First-principles data

[r²SCAN] Zr3SSeTe4 (P3m1, no. 156), -2% biaxial strain in the (0001) plane: density of states within about 0.2 eV of the Fermi level = 0.202 states/eV per atom